Computed values

gamma-Si$_3$N$_4$ in #227; r²SCAN (remark: doubtful: it includes the strain energy of another functional's geometry); relative energy vs. the I$\bar{4}$3d polymorph: 71.83 meV/atom